Simulation summary

Task: estimate the DFT-HSE06 result for the magnesium hafnium nitride MgHf3N4 in Pm-3m.
Answer: volume 11 Å^3/atom